Simulation summary

CO2 (space group Cmce, #64) was studied in GAM (remark: doubtful: it includes the strain energy of another functional's geometry), where its ΔE (vs. R-3c phase) equals -1.23 meV per atom.